DFT results

Formula  Case  Functional  Remark  C_Q(¹⁷O) [MHz]
amorphous InGaZnO4 of low density (4.75 g/cm³)  O atom (bonded to 1 In and 2 Zn; 3.49 Å from the defect) at an O vacancy (charge 0; the missing O was bonded to 1 In and 2 Zn; nearest metals In at 2.0 Å, Zn at 2.2 Å, Zn at 2.6 Å, Ga at 3.1 Å and Ga at 3.3 Å)  HSE06 on r2SCAN geometries  such values missed their lab check; a learned potential made the glass; includes a lasting rearrangement of the glass  6.25